{"compound": "gas-phase protolysis SiH(N(CH3)2)3 + CH3OH → Si(N(CH3)2)3(OCH3) + H2", "method": "r2SCAN-D4//ωB97X-D3(BJ)", "molar reaction enthalpy Δ_rH at T = 298 K [kJ/mol]": -117.4}
{"compound": "homogeneous gas-phase protolytic reaction between SiH3F and H2 producing SiH4 and HF", "method": "CCSD(T)//ωB97X-D3(BJ)", "molar reaction enthalpy Δ_rH at T = 298 K [kJ/mol]": 112.5}
{"compound": "homogeneous gas-phase protolytic reaction between WBr5 and HI producing WBr4I and HBr", "method": "PW6B95-D3(BJ)//ωB97X-D3(BJ)", "remark": "the same calculation in ωB97M-V missed its lab check on transition metals' reaction enthalpies; strong spin-orbit coupling is left out", "molar reaction enthalpy Δ_rH at T = 298 K [kJ/mol]": -2.1}
{"compound": "exchange reaction GaH2(C2H5)(g) + SiH4(g) → GaH3(g) + SiH3CH2CH3(g)", "method": "PW6B95-D3(BJ)//ωB97X-D3(BJ)", "remark": "not checked against measurements", "molar reaction enthalpy Δ_rH at T = 298 K [kJ/mol]": -10.2}
{"compound": "gas-phase addition reaction of MoO2Cl2 with HF giving MoO(OH)Cl2F", "method": "PW6B95-D3(BJ)//ωB97X-D3(BJ)", "remark": "not checked against measurements", "molar reaction enthalpy Δ_rH at T = 298 K [kJ/mol]": -9.9}
{"compound": "gas-phase reaction RuOF4 + CH3CH(CH3)OH → RuO(CH3CH(CH3)O)F3 + HF", "method": "CCSD(T)//ωB97X-D3(BJ)", "remark": "the same calculation in ωB97M-V missed its lab check on transition metals' reaction enthalpies", "molar reaction enthalpy Δ_rH at T = 298 K [kJ/mol]": -72.1}
{"compound": "exchange reaction Sn(CH3)2Cl2(g) + Al(CH3)3(g) → Sn(CH3)3Cl(g) + Al(CH3)2Cl(g)", "method": "PW6B95-D3(BJ)//ωB97X-D3(BJ)", "remark": "not checked against measurements", "molar reaction enthalpy Δ_rH at T = 298 K [kJ/mol]": -59.7}
{"compound": "gas-phase protonolysis Ti(N(CH3)2)4 + H2O2 → Ti(N(CH3)2)3(OOH) + HN(CH3)2", "method": "ωB97M-V//ωB97X-D3(BJ)", "remark": "this method missed its lab check on transition metals' reaction enthalpies", "molar reaction enthalpy Δ_rH at T = 298 K [kJ/mol]": -70.8, "ΔG_r at 1 bar and 100 °C [kJ/mol]": -72.9, "ΔG_r at 1 bar and 200 °C [kJ/mol]": -74.0, "ΔG_r at 1 bar and 300 °C [kJ/mol]": -75.1, "ΔG_r at 1 bar and 400 °C [kJ/mol]": -76.3}
{"compound": "exchange reaction ZrH2F2(g) + AlH3(g) → ZrH3F(g) + AlH2F(g)", "method": "ωB97M-V//ωB97X-D3(BJ)", "remark": "not checked against measurements", "molar reaction enthalpy Δ_rH at T = 298 K [kJ/mol]": 52.9, "ΔG_r at 1 bar and 100 °C [kJ/mol]": 50.1, "ΔG_r at 1 bar and 200 °C [kJ/mol]": 49.4, "ΔG_r at 1 bar and 300 °C [kJ/mol]": 48.6, "ΔG_r at 1 bar and 400 °C [kJ/mol]": 47.8}
{"compound": "gas-phase abstraction TaH3Cp2 + O → TaH2Cp2 + OH", "method": "r2SCAN-D4//ωB97X-D3(BJ)", "remark": "the same calculation in ωB97M-V missed its lab check on transition metals' reaction enthalpies; strong spin-orbit coupling is left out", "molar reaction enthalpy Δ_rH at T = 298 K [kJ/mol]": -174.8}
{"compound": "exchange reaction Al(CH3)2Cl(g) + BBr3(g) → Al(CH3)BrCl(g) + BBr2CH3(g)", "method": "PW6B95-D3(BJ)//ωB97X-D3(BJ)", "remark": "not checked against measurements", "molar reaction enthalpy Δ_rH at T = 298 K [kJ/mol]": -105.2}
{"compound": "homogeneous gas-phase protolytic reaction between Ti(NH2)3Cl and NH3 producing Ti(NH2)4 and HCl", "method": "CCSD(T)//ωB97X-D3(BJ)", "remark": "the same calculation in ωB97M-V missed its lab check on transition metals' reaction enthalpies", "molar reaction enthalpy Δ_rH at T = 298 K [kJ/mol]": 99.2}
{"compound": "vapor-phase oxidative addition reaction between Ir(acac)(CO) and PH3 yielding IrH(acac)(PH2)(CO)", "system": "acac: acetylacetonate", "method": "r2SCAN-D4//ωB97X-D3(BJ)", "remark": "the same calculation in ωB97M-V missed its lab check on transition metals' reaction enthalpies", "molar reaction enthalpy Δ_rH at T = 298 K [kJ/mol]": -216.7}
{"compound": "the gas-phase protolysis ReCl5 + H2O2 → Re(OOH)Cl4 + HCl", "method": "PW6B95-D3(BJ)//ωB97X-D3(BJ)", "remark": "the same calculation in ωB97M-V missed its lab check on transition metals' reaction enthalpies; strong spin-orbit coupling is left out", "molar reaction enthalpy Δ_rH at T = 298 K [kJ/mol]": -17.4}
{"compound": "exchange reaction SiH3N(CH3)2(g) + BBr3(g) → SiH2BrN(CH3)2(g) + BHBr2(g)", "method": "r2SCAN-D4//ωB97X-D3(BJ)", "remark": "not checked against measurements", "molar reaction enthalpy Δ_rH at T = 298 K [kJ/mol]": -46.7}
{"compound": "protonolysis reaction HfI4 + CH3CH(CH3)OH → Hf(CH3CH(CH3)O)I3 + HI in the gas phase", "method": "r2SCAN-D4//ωB97X-D3(BJ)", "remark": "the same calculation in ωB97M-V missed its lab check on transition metals' reaction enthalpies", "molar reaction enthalpy Δ_rH at T = 298 K [kJ/mol]": -31.8}
{"compound": "gas-phase addition reaction of VOCl3 with SiH2Cl2 giving V(SiH2ClO)Cl4", "method": "ωB97M-V//ωB97X-D3(BJ)", "remark": "not checked against measurements", "molar reaction enthalpy Δ_rH at T = 298 K [kJ/mol]": 77.2, "ΔG_r at 1 bar and 100 °C [kJ/mol]": 137.9, "ΔG_r at 1 bar and 200 °C [kJ/mol]": 155.3, "ΔG_r at 1 bar and 300 °C [kJ/mol]": 172.6, "ΔG_r at 1 bar and 400 °C [kJ/mol]": 189.9}
{"compound": "gas-phase protonolysis Nb(N(CH3)2)5 + N2H4 → Nb(N(CH3)2)4(NH2NH) + HN(CH3)2", "method": "r2SCAN-D4//ωB97X-D3(BJ)", "remark": "the same calculation in ωB97M-V missed its lab check on transition metals' reaction enthalpies", "molar reaction enthalpy Δ_rH at T = 298 K [kJ/mol]": -22.8}
{"compound": "vapor-phase conversion of Pt(CH3)2(CO)2 into Pt(SiH2Cl)(CH3)2Cl(CO)2 via SiH2Cl2 oxidative addition", "method": "ωB97M-V//ωB97X-D3(BJ)", "remark": "this method missed its lab check on transition metals' reaction enthalpies; the path may end in a higher isomer of the product", "molar reaction enthalpy Δ_rH at T = 298 K [kJ/mol]": 47.8, "ΔG_r at 1 bar and 100 °C [kJ/mol]": 113.8, "ΔG_r at 1 bar and 200 °C [kJ/mol]": 132.0, "ΔG_r at 1 bar and 300 °C [kJ/mol]": 150.0, "ΔG_r at 1 bar and 400 °C [kJ/mol]": 168.0}
{"compound": "vapor-phase conversion of Ru(C6H6) into RuH(C6H6)(PH2) via PH3 oxidative addition", "method": "r2SCAN-D4//ωB97X-D3(BJ) (ωB97X-V for some structures)", "remark": "the same calculation in ωB97M-V missed its lab check on transition metals' reaction enthalpies", "molar reaction enthalpy Δ_rH at T = 298 K [kJ/mol]": -250.8}
{"compound": "the gas-phase ligand exchange ReF6 + SiH2Cl2 → ReHF5 + SiHCl2F", "method": "CCSD(T)//ωB97X-D3(BJ)", "remark": "not checked against measurements; strong spin-orbit coupling is left out", "molar reaction enthalpy Δ_rH at T = 298 K [kJ/mol]": -71.8}
{"compound": "the gas-phase ligand exchange AlF3 + BBr3 → AlBrF2 + BBr2F", "method": "PW6B95-D3(BJ)//ωB97X-D3(BJ)", "remark": "not checked against measurements", "molar reaction enthalpy Δ_rH at T = 298 K [kJ/mol]": -45.4}
{"compound": "gas-phase protolysis Ta(N(CH3)2)5 + CH3CH(CH3)OH → Ta(CH3CH(CH3)O)(N(CH3)2)4 + HN(CH3)2", "method": "PW6B95-D3(BJ)//ωB97X-D3(BJ)", "remark": "the same calculation in ωB97M-V missed its lab check on transition metals' reaction enthalpies", "molar reaction enthalpy Δ_rH at T = 298 K [kJ/mol]": -63.9}
{"compound": "gas-phase chlorination of tungstenocene dihydride by TiCl4 to Cp2W(H)Cl, with TiHCl3 as coproduct", "method": "ωB97M-V//ωB97X-D3(BJ)", "remark": "not checked against measurements", "molar reaction enthalpy Δ_rH at T = 298 K [kJ/mol]": 94.2, "ΔG_r at 1 bar and 100 °C [kJ/mol]": 87.5, "ΔG_r at 1 bar and 200 °C [kJ/mol]": 85.8, "ΔG_r at 1 bar and 300 °C [kJ/mol]": 84.0, "ΔG_r at 1 bar and 400 °C [kJ/mol]": 82.2}
{"compound": "gas-phase reaction of the acetylacetonate complex Ir(acac)(CO)2 with PH3 to form Ir(PH2)(CO)2 and enol acetylacetone", "system": "Hacac: acetylacetone (enol), acac: acetylacetonate", "method": "ωB97M-V//ωB97X-D3(BJ)", "remark": "this method missed its lab check on transition metals' reaction enthalpies", "molar reaction enthalpy Δ_rH at T = 298 K [kJ/mol]": 147.2, "ΔG_r at 1 bar and 100 °C [kJ/mol]": 129.1, "ΔG_r at 1 bar and 200 °C [kJ/mol]": 124.0, "ΔG_r at 1 bar and 300 °C [kJ/mol]": 118.9, "ΔG_r at 1 bar and 400 °C [kJ/mol]": 113.7}
{"compound": "the gas-phase protolysis MoHCp(CO)3 + N2H4 → Mo(NH2NH)Cp(CO)3 + H2", "method": "PBE0-D3(BJ)//ωB97X-D3(BJ)", "remark": "the same calculation in ωB97M-V missed its lab check on transition metals' reaction enthalpies", "molar reaction enthalpy Δ_rH at T = 298 K [kJ/mol]": 84.1}
{"compound": "the gas-phase protolysis MoOCl2I2 + HI → MoOClI3 + HCl", "method": "PW6B95-D3(BJ)//ωB97X-D3(BJ)", "remark": "the same calculation in ωB97M-V missed its lab check on transition metals' reaction enthalpies", "molar reaction enthalpy Δ_rH at T = 298 K [kJ/mol]": -16.9}